DFT results

| compound | symmetry | method | result |
|---|---|---|---|
| Mg2Ca3 | R-3m, rhombohedral | PBEsol | phonon-limited resistivity at 300 K along the best direction 18.77 μΩ cm; ratio of the highest to the lowest resistivity by direction 1.30; resistivity at 300 K of a square wire 8 nm wide 32.6 μΩ cm |
| B2 CoFe | Pm-3m, cubic | PBEsol | phonon-limited resistivity at 300 K along the best direction 2.45 μΩ cm; mean spin polarisation of a current that phonons alone scatter 94 %; size of the mean spin polarisation of a current that phonons alone scatter 94 %; largest spin polarisation along any direction of a current that phonons alone scatter 94 % |
| LaPtGe | I41md | PBEsol | phonon-limited resistivity at 300 K along the best direction 132.07 μΩ cm; ratio of the highest to the lowest resistivity by direction 1.05; phonon-limited resistivity at 77 K by Ziman's formula 29.46 μΩ cm; rise of the phonon-limited resistivity with temperature at 300 K 0.342 % per K; Drude lifetime of the electrons at 300 K 4.2 fs; plasma energy in PBEsol 2.94 eV |
| Pt2PaThP2 | P-6m2, hexagonal | PBEsol | phonon-limited resistivity at 300 K along the best direction 124.07 μΩ cm; ratio of the highest to the lowest resistivity by direction 1.35; phonon-limited resistivity at 77 K by Ziman's formula 30.47 μΩ cm; rise of the phonon-limited resistivity with temperature at 300 K 0.35 % per K; Drude lifetime of the electrons at 300 K 6.4 fs; plasma energy in PBEsol 2.26 eV |